Calculated properties

Nb on Hf's site next to Y on Hf's site in monoclinic HfO2 in P21/c (charge -1, spin 1/2, about C1 symmetry, nucleus: Nb with 7 O at 2.00 to 2.26 Å, part of the defect and with the most spin) was studied in DD-PBE0 on HSE06 geometries, where its Voronoi spin population of the atom equals 0.760 electrons.
A complex of As substituting for Si and Sc substituting for Si in 4H-SiC (4H polytype, charge +1, spin 1/2, on the hexagonal site of Si and the quasi-cubic site of Si, about Cs symmetry, nucleus: Si with 4 C at 1.87 to 1.89 Å, 4.5 Å from the atom with the most spin, mean of 2 alike) was studied in PBEsol on HSE06 geometries, where its Voronoi spin population of the atom equals 0.010 electrons.